{"compound": "hydroxylated m-ZrO₂(-111) with 4.5 bridging OH/nm²", "system": "reaction O-H* + MoO2Cl2 → O-MoO2Cl* + HCl at a full inhibitor layer of butanal (bound by butanal + H* → C4H9O*; 3.0 per nm²), slab cell with a surface area of 1.33 nm²", "method": "r2SCAN+rVV10", "remark": "not checked against measurements; other bonds change too", "reaction energy including product desorption, relative to the separated reactants [eV]": -0.93}
{"compound": "clean (0001) facet of Ru", "system": "reaction Ru(C6H6)(chd) → Ru(chd)* + C6H6* (Ru(C6H6)(chd) = (benzene)(1,3-cyclohexadiene)ruthenium) at a full inhibitor layer of aniline (bound by aniline → C6H6N* + ½ H2; 1.9 per nm²), slab cell with a surface area of 1.57 nm²", "method": "rev-vdW-DF2//r2SCAN+rVV10", "remark": "not checked against measurements; from a constrained structure, not a true saddle; the inhibitors move aside, over an unknown barrier; the top may be a constrained point on the way into the layer", "ΔETS (vs. separated reactants) [eV]": 0.48, "ETS(inhibited) − ETS(uninhibited), each at its best site [eV]": 3.04}